{"compound": "0.25 ML O(hcp)/Ru(0001)-(2×2)", "system": "Ru atom (in C10H9Ru; bonded to 10 C) of the adsorbed product of the step RuCp2 → C10H9Ru* + H* (RuCp2 dissociates at a C-H bond of a ring), coverage 0.99 × 10¹⁴ cm⁻²", "method": "r2SCAN on r2SCAN+rVV10 geometries", "remark": "the product may have lower forms", "initial-state Bader charge of Ru (no core hole) [e]": 0.65, "Bader charge on core-ionised Ru, counting the hole's positive charge [e]": 0.38, "Bader electrons gained by the adsorbate upon core-hole creation (overestimates the charge transfer)": 0.69}
{"compound": "bare RuAl(110) surface", "system": "surface Ru atom (bonded to 6 Al and 4 Ru, and to 2 C of the adsorbate; 0.1 Å above the adsorbate-free surface's top heavy atom; one of 2 alike) beside intact adsorbed benzotriazole, coverage 1.00 × 10¹⁴ cm⁻²", "method": "r2SCAN on r2SCAN+rVV10 geometries", "initial-state Bader charge of Ru (no core hole) [e]": -1.45, "Bader charge on core-ionised Ru, counting the hole's positive charge [e]": -1.36, "full span of initial-state Ru 3d5/2 XPS shifts within the set of like atoms (highest − lowest) [eV]": 0.06}
{"compound": "one Ru atom on free-standing graphene with a single C vacancy, at 2% biaxial tension", "system": "where it lands", "method": "r2SCAN+rVV10", "Bader charge of Ru [e]": 0.64, "Hirshfeld moment on Ru [μ_B]": 0.00, "net spin magnetization [μ_B]": 0, "shortest Ru–C interatomic distance [angstrom]": 1.87}
{"compound": "Au", "space_group": "#225", "system": "ruthenium on a gold site at a coherent twin boundary (CTB) on (111)", "method": "r2SCAN meta-GGA", "ruthenium Bader net charge at the nearest site to the fault plane [e]": 0.45, "d_min(Ru–X) at the site nearest the fault plane, X = any neighboring atom [angstrom]": 2.879, "Bader charge on Ru in the bulk-like region far from the fault [e]": 0.46, "nearest-neighbor distance of Ru far from the fault [angstrom]": 2.88, "relaxation volume far from the fault [Å3]": -2.6}
{"compound": "added ruthenium atom in borosilicate glass with B:Si = 4:15", "system": "in the -1 charge state, mean over the most stable site of each cell", "method": "r2SCAN meta-GGA", "remark": "the glass is a bond-switching model", "Bader charge of Ru [e]": 0.01, "net spin magnetization [μ_B]": 1}
{"compound": "an extra Ru atom in amorphous GeSe2", "system": "charge +2, mean over cells' lowest sites", "method": "r2SCAN meta-GGA", "remark": "a learned potential made the glass; the guest binds to a flaw of the glass in some cells", "Bader charge of Ru [e]": 0.38, "net spin magnetization [μ_B]": 0}
{"compound": "one Ru atom on free-standing monolayer 1H-MoSe2 with one Se vacancy in the upper face", "system": "where it lands from above", "method": "r2SCAN+rVV10", "Bader charge of Ru [e]": 0.01, "Hirshfeld moment on Ru [μ_B]": 1.85, "net spin magnetization [μ_B]": 2, "shortest Ru–Mo interatomic distance [angstrom]": 2.61}
{"compound": "1T-PtSe2 monolayer, free-standing, with adjacent upper-face and lower-face Se vacancies at minimum separation and one Ru atom", "system": "at its adsorption site", "method": "r2SCAN+rVV10", "Bader charge of Ru [e]": 0.44, "Hirshfeld moment on Ru [μ_B]": 1.95, "net spin magnetization [μ_B]": 2, "shortest Ru–Pt interatomic distance [angstrom]": 2.50}
{"compound": "bare Rh(111)", "system": "Ru atom (bonded to 7 C, and to 3 Rh of the surface) of intact adsorbed Ru(EtCp)2, coverage 1.01 per nm²", "method": "r2SCAN on r2SCAN+rVV10 geometries", "remark": "partly dissociated, with a bond stretched by over 18%", "initial-state Bader charge of Ru (no core hole) [e]": 0.52, "Bader charge on core-ionised Ru, counting the hole's positive charge [e]": 0.19, "Bader electrons gained by the adsorbate upon core-hole creation (overestimates the charge transfer)": 1.08}
{"compound": "α-cristobalite SiO2(101) with 4.9 Q³ silanols/nm²", "system": "Ru atom (in C5H5Ru; bonded to 5 C, and to 2 O of the surface) of the adsorbed product of the step O-H* + RuCp2 → O-Ru(C5H5)* + CpH, coverage 0.61 × 10¹⁴ cm⁻²", "method": "r2SCAN on r2SCAN+rVV10 geometries", "remark": "the product may have lower forms", "initial-state Bader charge of Ru (no core hole) [e]": 0.80, "Bader charge on core-ionised Ru, counting the hole's positive charge [e]": 0.68, "Bader electrons gained by the adsorbate upon core-hole creation (overestimates the charge transfer)": 0.27}
{"compound": "single interstitial Ru atom in a-MgSiO3", "system": "in the +1 charge state, mean over the most stable site of each cell", "method": "r2SCAN meta-GGA", "remark": "a learned potential made the glass", "Bader charge of Ru [e]": 0.69, "net spin magnetization [μ_B]": 3}
{"compound": "single interstitial Ru atom in a-HfSiO4", "system": "charge state 0, averaged over cells", "method": "r2SCAN meta-GGA", "remark": "a learned potential made the glass", "Ru Bader charge, initial configuration of migration [e]": 0.29, "N↑ − N↓ in the initial state of migration [μ_B]": 1.3, "minimum Ru–neighbour separation at the beginning of the migration path [angstrom]": 2.08, "network deformation energy of the glass in the initial configuration of the diffusion hop [eV]": 1.55}
{"compound": "NbN", "space_group": "#187", "system": "Ru diffusion via vacancies, occupying the Nb lattice site, associated with a missing Nb atom", "method": "r2SCAN meta-GGA", "ruthenium Bader net charge in the minimum-energy state [e]": 0.56, "m_Ru, lowest-energy state [μ_B]": 0.0, "defect-induced volume change upon relaxation, lowest-energy state [Å3]": -3.6, "nearest ruthenium-nitrogen separation in the lowest-energy state [angstrom]": 1.94}